Computed values

1. FeRu in P-6m2, (0001) surface: DFT (r2SCAN) surface energy 2.4 J/m²
2. Mg2TiNbO5N(-1 1 3) in P-1: DFT (r2SCAN) surface energy 1.1 J/m²
3. Cs5Bi3Br10F4 in Fm-3m, (100) surface: DFT (r2SCAN) surface energy 0.1 J/m²
4. Mn3Ir(1 1 2) in I4/mmm: DFT (r2SCAN) surface energy 1.8 J/m²
5. Ca2TiReO6(0 1 2) in P-1: DFT (r2SCAN) surface energy 1.2 J/m²
6. KNaMn4As2Te2(1 0 4) in Amm2: r²SCAN+rVV10 surface energy 0.6 J/m²
7. Li6Mn2ON2S(1 0 1) in P4mm: DFT (r2SCAN) surface energy 0.7 J/m²
8. LaMoN3 in R-3, (20-25) surface: DFT (r2SCAN) surface energy 0.7 J/m²
9. WOs3(20-21) in P63/mmc: DFT (r2SCAN) surface energy 3.5 J/m²
10. Hg4Po3Te in P3121, (10-10) surface: r²SCAN+rVV10 surface energy 0.3 J/m²
11. Sr8Ti5Tc3O24 in Pmmm, (001) surface: r²SCAN+U (remark: may be polar) surface energy 1.3 J/m²
12. BaY2MnHPO2F2(0001) in R3m: DFT (r2SCAN) (remark: may be polar) surface energy 1.7 J/m²